molybdenum in Im3̄m, No. 229, random substitution of molybdenum by hafnium, 3.0 per 100 lattice sites by r²SCAN on PBEsol geometries → approximate relative contribution of molybdenum to the PDOS at E_F 98 %, approximate relative contribution of hafnium to the PDOS at E_F 2 %
Ir in Fm-3m, randomly placed F atoms on Ir sites, 5.8 per 100 lattice sites by r²SCAN on PBEsol geometries (remark: many defects may have changed form on relaxing) → approximate relative contribution of iridium to the PDOS at E_F 99 %, approximate relative contribution of fluorine to the PDOS at E_F 1 %
tantalum in Im3̄m, No. 229, random substitution of tantalum by indium, 12.0 per 100 lattice sites by r²SCAN on PBEsol geometries → approximate relative contribution of tantalum to the PDOS at E_F 97 %, approximate relative contribution of indium to the PDOS at E_F 3 %
nickel monosilicide in Pnma, No. 62, random substitution of nickel by palladium, 3.1 per 100 lattice sites, or 6% of the Ni sites by r²SCAN on PBEsol geometries → approximate relative contribution of nickel to the PDOS at E_F 77 %, approximate relative contribution of silicon to the PDOS at E_F 19 %, approximate relative contribution of palladium to the PDOS at E_F 3 %
amorphous Ru50Ti50, melt-quenched by r²SCAN on PBEsol geometries (remark: a learned potential made the glass) → approximate fraction of the projected DOS at the Fermi energy on Ru atoms 53 %, approximate fraction of the projected DOS at the Fermi energy on Ti atoms 47 %
Ru₄₈Al₁₂O₄₀ as a non-crystalline solid, melt-quenched by r²SCAN on PBEsol geometries (remark: its elements have begun to separate, so it may depend on the cell's size; a learned potential made the glass) → approximate fraction of the projected DOS at the Fermi energy on Ru atoms 93 %, approximate fraction of the projected DOS at the Fermi energy on Al atoms 0.0 %, approximate fraction of the projected DOS at the Fermi energy on O atoms 8 %
aluminum in Fm3̄m, No. 225, random substitution of aluminum by tungsten, 2.9 per 100 lattice sites by r²SCAN on PBEsol geometries → approximate relative contribution of aluminum to the PDOS at E_F 75 %, approximate relative contribution of tungsten to the PDOS at E_F 26 %
rhodium aluminide in Pm3̄m, No. 221, random substitution of rhodium by chlorine, 11.8 per 100 lattice sites, or 24% of the Rh sites by r²SCAN on PBEsol geometries (remark: the lattice partly rebuilt itself on relaxing; a cell changed shape, which a film might not allow; not fully relaxed) → approximate relative contribution of rhodium to the PDOS at E_F 85 %, approximate relative contribution of aluminum to the PDOS at E_F 10 %, approximate relative contribution of chlorine to the PDOS at E_F 5 %
Ru in P63/mmc, randomly placed Zn atoms on Ru sites, 12.0 per 100 lattice sites by r²SCAN on PBEsol geometries → approximate relative contribution of ruthenium to the PDOS at E_F 98 %, approximate relative contribution of zinc to the PDOS at E_F 2 %